Crystal; Space group; Case; Functional; Remark; Result
ordered PbZr0.5Ti0.5O3; R3m; Au_Zr center; HSE06; this charge state isn't settled; "shortest Au–O separation, defect charge +4 1.94 Å; Δr(Au) from the lattice site, q = +4 0.30 Å; shortest Au–O separation, defect charge +3 1.96 Å; Δr(Au) from the lattice site, q = +3 0.27 Å; shortest Au–O separation, defect charge +1 1.95 Å; Δr(Au) from the lattice site, q = +1 0.30 Å"
ordered Mg0.5Zn0.5O; Pmc21; Au_i center, alloy with ordered site occupancies; r2SCAN; -; "shortest Au–O separation, defect charge +2 1.98 Å; shortest Au–O separation, defect charge +1 1.98 Å"
B-Nb2O5; C2/c; interstitial Au; HSE06; this charge state isn't settled; "shortest Au–O separation, defect charge +5 1.93 Å; shortest Au–O separation, defect charge +3 1.97 Å; shortest Au–O separation, defect charge +1 2.01 Å"